rMS-RPBEl predicts that the Sn_Al defect in orthorhombic tantalum aluminum silicide (Ta5AlSi2) [Fmmm] (substitution level 1/4) has a density of states within about 0.4 eV of the Fermi level of 0.295 states/eV per atom.
r²SCAN gives Zr substituting for Sc in ScNi2 [Fd-3m] (1 in 8) a density of states within about 0.4 eV of the Fermi level of 0.749 states/eV per atom.